First-principles data

Compound & Space group & Theory & Result \\
\hline
Cs4 P2 Zn1 & R$\bar{3}$m & r2SCAN+rVV10 shifted to the HSE06 gap & ordinary index n$_{o}$ at 589 nm (E ⊥ c) 2.49; refractive index along the c axis at 589 nm 2.96 \\
Cl6 Mg1 Zn2 & Ibam & r2SCAN+rVV10 & energy offset between the first and second valence bands 0.00 eV \\